Q: What does DFT-PBEsol give for the band of the torsion of OH bonded to Si (one mode per cell) at the reacting site after the step O-H* + HfBr4 → O-HfBr3* + HBr on α-cristobalite SiO2(101) with 4.9 single silanols per nm² (1.6 nm² cell) (remark: such values missed their lab check in r2SCAN+rVV10; the product may have lower forms)?
A: The harmonic vibrational wavenumber ν̃ is 512 1/cm.

Task: estimate the DFT-r2SCAN result for a defect pair of interstitial C and interstitial F in Si (elemental silicon) (charge 0, Cs symmetry, local vibrational mode: the highest of 3).
Answer: ω_harm 888 1/cm, vibrational wavenumber in the harmonic approximation using a cell with 64 sites and a single k point 897 1/cm, harmonic vibrational wavenumber after ¹²C → ¹³C isotopic substitution of the defect's C 860 1/cm and harmonic wavenumber for ²⁸Si → ³⁰Si substitution at a site 1.65 Å from the F atom of the defect 884 1/cm